Simulation summary

Ti5(CN2)N5 in Pmmm
functional: r2SCAN
remark: the magnetic order is undecided
largest atomic moment: 0.12 μB
magnetisation: 0.02 T
size of the spin polarisation at Fermi level: 11 %
lead of parallel spins over the best other order: 3 meV per magnetic atom

CrB-type zirconium monosilicide, (111) surface plane
functional: PBE
surface energy: 1.54 J/m²

BaRh₂ in #194
functional: r2SCAN
volume: 20.3 Å³ per atom

zinc metaborate in #82
functional: r2SCAN
density: 4.32 g/cm³
cohesive energy: 5.92 eV/atom
experimental value: ZnB2O4 (phase not stated): density 4.2 g/cm³ (single crystal)

MnClF in #156
functional: r2SCAN+rVV10
largest atomic moment: 4.23 μB
magnetisation: 0.00 T
lead of parallel spins over the best other order: -0.9 meV per magnetic atom

Th₃PoO₈ in #221
functional: r2SCAN
magnetic moment: 0.00 μB per atom

−1%-strained surface terminated by H₃CO–Si–CH₂–Si(O)–NH₂ dimers
functional: VASP (PBE, half hole)
O 1s shift: 0.18 eV
N 1s shift: 0.18 eV
Si 2p shift of the left atom: 1.23 eV
Si 2p shift of the right atom: 1.30 eV

B₄CO₄ in #82
functional: HSE06
calculated band gap: 7.04 eV

Sm3Sc3Pd2Pt in P-62m, species: O2
functional: r2SCAN
energy given off on taking up O2: 12.92 eV per molecule
mass that the first step takes up as O2: 1.6 %

Ta3MoC4 in Pm-3m
functional: r2SCAN
magnetic moment: 0.00 μB per atom

Th₃CN₂ in #71, (010) surface plane
functional: PBE
work function: 2.55 eV

ThGeTe in #139
functional: HSE06
calculated band gap: 0.00 eV